Computed values

a regular O atom near the interface of amorphous Al2O3 on amorphous InGaZnO4, 1.2 Å into the amorphous Al2O3 from interface 1, total charge +1, reaction: O-H → H on another O, sought towards the channel's middle
functional: r2SCAN meta-GGA
remark: one path at one site in one model; the products have a lower arrangement; only H's modes are counted; not checked against measurements
zero-point energy contribution to the forward reaction barrier for hydrogen (¹H): -0.135 eV
ZPE correction to Ea,fwd with D in place of H: -0.096 eV
zero-point contribution to the barrier of the back reaction with hydrogen: -0.137 eV
ZPE correction to the reverse activation energy (D): -0.097 eV
ZPE(final state) − ZPE(initial state), H isotope: 0.002 eV
reaction ZPE change, products minus reactants, with D: 0.001 eV

GeSc [Cmcm, no. 63], (011) top surface, current in that plane and perpendicular to [100], single crystal with fully diffuse surfaces
functional: r2SCAN + a Boltzmann size-effect model
remark: not checked against measurements; its bulk resistivity comes from a calculation that missed its lab check
ρ(295 K) of a square wire, w = h = 5 nm: 89.4 μΩ-cm
ρ(295 K) of a square wire, w = h = 10 nm: 58.7 μΩ-cm
ρ(295 K) of a square wire, w = h = 20 nm: 43.7 μΩ-cm

α-cristobalite SiO2(101) slab with single (Q3) silanols at a coverage of 4.9 nm⁻², O atom (bonded to C and Nb; one of 5 alike) of intact adsorbed Nb(OEt)5, coverage 0.61 per nm²
functional: r2SCAN ΔSCF on r2SCAN+rVV10 geometries
remark: its lab check passed, but had no case like this
O 1s XPS peak position on a binding-energy scale zeroed at the adsorbate-free surface's vacuum level and calibrated with one measured line: 536.27 eV
ΔEB(O 1s) relative to the substrate line: -1.71 eV
O 1s core-level shift excluding final-state screening, relative to the same line of the substrate: -0.75 eV
relaxation contribution to the O 1s chemical shift with respect to the substrate peak: -0.96 eV

low-density amorphous InGaZnO4 (4.75 g/cm³), O atom (bonded to 2 In and 1 Zn; 2.17 Å from the defect) at an O vacancy (charge +2; the missing O was bonded to 3 In and 1 Ga; nearest metals In at 2.0 Å, Ga at 2.2 Å, In at 2.4 Å, In at 2.8 Å and Zn at 3.5 Å)
functional: LAK on r2SCAN geometries
remark: such values missed their lab check; a learned potential made the glass
¹⁷O quadrupolar coupling constant C_Q: 4.22 MHz

reaction Ru(dmbd)(CO)3* → Ru(CO)3* + dmbd* on Ru(0001) precovered with 3.8 NH per nm², 1.59 nm² cell, dmbd: 2,3-dimethylbutadiene
functional: harmonic transition-state theory on RPBE//rev-vdW-DF2
remark: a lower path may have been missed; only an estimate, as no saddle converged; may be too fast, as any rise to the separated fragments isn't counted
log10 of the forward rate constant in s⁻¹ at 200 °C: -5.0
log10 of the forward rate constant in s⁻¹ at 300 °C: -1.8
log10 of the forward rate constant in s⁻¹ at 400 °C: 0.5
log10 of the reactive sticking probability at 300 °C, assuming no blocking by the layer: -21.6

HCOOH adsorbed on W(110)
functional: RPBE//rev-vdW-DF2
remark: the same calculation in rev-vdW-DF2 missed its lab check
energy of adsorption (negative = exothermic): -0.78 eV
E_f [H2O(g)/CH4(g)/H2(g) reference]: 1.36 eV

gas-phase electron-impact dissociative ionization CF2ClCF2Cl + e⁻ → Cl⁺ + CF2ClCF2 + 2e⁻, parent molecule: 1,2-dichlorotetrafluoroethane
functional: r2SCAN-D4//ωB97X-D3(BJ)
thermodynamic threshold (T = 0 K): 16.46 eV

wurtzite-type AlN with zinc substituted on 16.7% and hafnium on 16.7% of the cation sites, (0001) film at -2% biaxial strain, one quasi-random Al32Zn8Hf8N48 cell
functional: r2SCAN meta-GGA
remark: not checked against measurements
longitudinal sound velocity v33^D: 7.84 km s⁻¹

silicon dangling bond back-bonded to three silicon atoms near the interface of Si2N2O with Si(001), 1.0 Å into the Si from interface 2, total charge 0, reaction: Si• + H2 → Si-H + H
functional: r2SCAN meta-GGA
remark: one path at one site in one model; the released atom ends up bonded, not free; an end point may not be fully relaxed; the path dips below its end; the same calculation in HSE06 missed its lab check
energy change from the isolated neutral dangling bond and gaseous H2 to the final state: 0.52 eV

gas-phase reaction InMe2 → InMe + Me
functional: a collision-limit estimate on CCSD(T)//PBE0-D3(BJ)
remark: not checked against measurements
upper bound on log10(k∞/s⁻¹) at 200 °C: 5.4
upper bound on log10(k∞/s⁻¹) at 300 °C: 7.3
upper bound on log10(k∞/s⁻¹) at 400 °C: 8.7

gaseous Rh(acac)3, acac: acetylacetonato
functional: PBE0-D3(BJ)
Rh-O bond length (central atom to ligand): 1.991 angstrom
q(Rh) of the central atom, IAO: 1.23 e
net Bader charge on the Rh center: 1.53 e

hydroxylated wurtzite ZnO(0001) (5.6 bridging OH/nm²), Zn atom (in C2H5Zn; bonded to C, and to 2 O of the surface) of the adsorbed product of the step O-H* + ZnEt2 → O-ZnEt* + C2H6, coverage 0.92 per nm²
functional: r2SCAN ΔSCF on r2SCAN+rVV10 geometries
remark: not checked against measurements; the slab has an unscreened polarization field; the product may have lower forms
core-level Zn 2p3/2 binding-energy shift (relative to Zn bonded to 2 C in gaseous ZnEt2): -3.62 eV
initial-state part of the Zn 2p3/2 shift (relative to Zn bonded to 2 C in gaseous ZnEt2): -2.39 eV
final-state (screening) part of the Zn 2p3/2 shift (relative to Zn bonded to 2 C in gaseous ZnEt2): -1.23 eV

gas-phase reaction Hf(MeCp)2(CH3)2 + Si(O)(OSiH3)2 → Hf(OSi(CH3)(OSiH3)2)(MeCp)2(CH3), second reactant: a molecular model of a silanone, which is an Si=O; surface modeled: silica
functional: collision theory for hard spheres 5 Å across
remark: not checked against measurements; no saddle was found, and the real rate may be far lower
log10 of an upper bound on the high-pressure-limit rate coefficient in cm³ molecule⁻¹ s⁻¹ at 100 °C: -9.7
log10 of an upper bound on the high-pressure-limit rate coefficient in cm³ molecule⁻¹ s⁻¹ at 200 °C: -9.6
log10 of an upper bound on the high-pressure-limit rate coefficient in cm³ molecule⁻¹ s⁻¹ at 300 °C: -9.6
log10 of an upper bound on the high-pressure-limit rate coefficient in cm³ molecule⁻¹ s⁻¹ at 400 °C: -9.5

alpha-Si4Zr5
functional: rev-vdW-DF2
cell volume per atom: 18.4 Å³/atom

Ge:Te (Fd-3m, [Te] = 6.8×10²⁰ cm⁻³, 1.56% of Ge sites), periodic array of neutral dopants, at the undoped r2SCAN lattice, no spin-orbit coupling, conduction band edge taken at L
functional: TASK on r2SCAN geometries
remark: not checked against measurements
conduction valley offset ΔEΓ from the band edge (undoped host): -0.077 eV
Gamma-valley energy shift with respect to the CB edge due to doping: 0.046 eV
CBM-referenced energy of the pristine host's conduction valley at 0.81 of the Γ→X path: 0.439 eV
change from undoped to doped in the band-edge-referenced energy of the conduction valley 0.81 of the way from the zone centre to X: -0.139 eV

CO⁺ formation by elimination of neutral Mo(CO)2(PH3) from gas-phase Mo(CO)3(PH3)⁺
functional: ωB97M-V//ωB97X-D3(BJ)
remark: not checked against measurements; far from the other functionals
D(0 K): 8.82 eV

Sn(NMe2)4 adsorbed on hydroxylated monoclinic ZrO2(-111), with 4.5 bridging OH per nm², coverage 0.75 per nm², intact
functional: r2SCAN+rVV10
remark: not checked against measurements; a bond of the surface opens
adsorption energy, defined as E(adsorbate/surface) − E(surface) − E(free adsorbate): -2.29 eV

orthorhombic Pca2_1 HfO2 with La and Al on 6.25% and 6.25% of the cation sites and compensating V_O on 3.12% of the O sites, stress-free, one quasi-random Hf28La2Al2O62 cell
functional: DFT-LDA
remark: the polar phase is strongly distorted
average clamped static dielectric constant: 24.6
κ along the long axis a (static, fixed strain): 19.6
clamped static relative permittivity along b: 24.6
static dielectric tensor component ε33 at fixed strain, with 3 along the polar axis c: 29.6

free pair of neutral niobium and tin atoms, lowest electronic state found
functional: scalar-relativistic r2SCAN
highest occupied molecular orbital (HOMO) energy at r = 0.8 Å: -3.91 eV
highest occupied molecular orbital (HOMO) energy at r = 0.9 Å: -4.04 eV
highest occupied molecular orbital (HOMO) energy at r = 1 Å: -4.04 eV
highest occupied molecular orbital (HOMO) energy at r = 1.1 Å: -4.50 eV
highest occupied molecular orbital (HOMO) energy at r = 1.2 Å: -4.16 eV
highest occupied molecular orbital (HOMO) energy at r = 1.3 Å: -4.38 eV

SiPh(OMe)3 adsorbed on Si(100)-(2×1), with one OH and one H on each dimer, and every OH on the same side of the row, coverage 0.42 per nm², intact
functional: HSE06-D3//r2SCAN+rVV10
remark: not checked against measurements
adsorption energy, defined as E(adsorbate/surface) − E(surface) − E(free adsorbate): -0.99 eV

gas-phase reaction Ir(EtCp)(chd) → Ir(CH3)(chd) + cyclo[C(CH2)CHCHCHCH], chd: 1,3-cyclohexadiene
functional: optB88-vdW//PBE0-D3(BJ)
remark: the same calculation in ωB97M-V missed its lab check on main-group barriers; the saddle lies below the separated products
ΔH‡(298 K), single step: 276.0 kJ mol⁻¹

CH3CNCH2 adsorbed on the Al-terminated θ-CuAl2(001) surface
functional: rev-vdW-DF2
remark: this method missed its lab check
E_f [CH4(g)/NH3(g)/H2(g) reference]: 2.58 eV

amorphous In-Ga-Zn oxide (In:Ga:Zn = 1:2:1), O atom (neighbours Ga at 1.83 Å (which has 3 O), Zn at 1.88 Å (4 O), In at 2.08 Å (5 O); 3.28 Å from the defect) at an O vacancy (charge +1; the missing O was bonded to 2 Ga and 1 Zn; nearest metals Zn at 1.8 Å, Ga at 1.9 Å, Ga at 2.3 Å, Ga at 2.9 Å and Ga at 3.6 Å)
functional: HSE06 on r2SCAN geometries
remark: a learned potential made the glass; this form is never the stable one in HSE06
local s spin magnetization inside the PAW sphere: 0.007 electrons
on-site p spin magnetisation within the PAW radius: 0.041 electrons

TS of the protolysis Ir(CH2CHCH2)(CO)3(g) + HCl(g) → IrCl(CO)3(g) + CH3CHCH2(g), singlet path
functional: ωB97X-D3(BJ)
breaking iridium–carbon bond distance: 2.22 angstrom
Mayer bond index of the breaking Ir···C bond: 0.73
breaking hydrogen–chlorine bond distance: 1.54 angstrom
Mayer bond index of the breaking H···Cl bond: 0.50
length of the developing iridium–chlorine bond: 2.58 angstrom
Mayer bond order between the bond-forming Ir and Cl atoms: 0.34

gaseous CdF2⁺, doublet, cation of: cadmium difluoride
functional: ωB97X-D3(BJ)
zero-point energy EZP: 0.060 eV

gas-phase reaction VEt4 + NH3 → VEt3(NH2) + C2H6
functional: ωB97M-V//PBE0-D3(BJ) in PySCF
remark: not checked against measurements; the barrier from the reactants' complex may be much higher
Δ‡H (one step, 298 K, from separated reactants): 73.1 kJ mol⁻¹

single Sn_Al defect in the first atomic layer of RhAl(110) (Al/Rh termination)
functional: RPBE on rescaled rev-vdW-DF2 geometries
remark: the same calculation in rev-vdW-DF2 missed its lab check on pure metals
substitution energy E_sub (Sn from solid α-Sn, Al to solid Al): 0.03 eV
segregation energy relative to the equivalent site 4.3 Å below the surface (negative if this site is favored): -2.13 eV

single F-for-O substitution in an amorphous oxide with cation composition In:Ga:Zn = 3:1:1, mean over sites
functional: r2SCAN meta-GGA
remark: a learned potential made the glass; not checked against measurements; the sites that gave a value needn't be typical
reaction energy for filling the oxygen vacancy with ½F2 (charge state 0 → +1, Fermi level at the CBM, negative if favorable): -5.08 eV
reaction energy for filling the oxygen vacancy with ½F2 (charge state +2 → +1, Fermi level at the CBM, negative if favorable): -4.24 eV

TS(TiI4 + SiH4 → Ti(SiH3)I3 + HI, gas-phase silylation), singlet path
functional: ωB97X-D3(BJ)
unsigned imaginary frequency νi: 448 cm^-1
sum of Hirshfeld charges on the atoms of the first reactant: 0.00 e

Bi-doped tetragonal (P42/nmc) HfO2 with Bi on 6.25% of cation sites and compensating vacancies on 1.56% of O sites, stress-free, one quasi-random Hf30Bi2O63 cell
functional: HSE06 on r2SCAN+rVV10 geometries
remark: not checked against measurements; the tetragonal cell is distorted, and is tetragonal only on average
E_HOMO − E_HOMO(polar Pca2_1 phase), anion-aligned: -0.34 eV
ΔE_CBM vs polar Pca21 phase (anion alignment): 0.61 eV

gas-phase reaction In(Me-amd) → In + Me-amd, Me-amd: N,N'-dimethylacetamidinato
functional: CCSD(T)//PBE0-D3(BJ)
remark: not checked against measurements; spin-orbit coupling is treated only roughly; the program warned about an electronic state
bond dissociation enthalpy (BDE) at 298 K: 333.4 kJ mol⁻¹

Si2W [I4/mmm, no. 139], randomly located silicon vacancy defects (V_Si), 5.8 per 100 lattice sites, or 9% of the Si sites
functional: DFT (PBEsol)
minimum interatomic distance r_min for W-W pairs: 2.68 angstrom
closest W···Si contact: 2.46 angstrom
minimum interatomic distance r_min for Si-Si pairs: 2.49 angstrom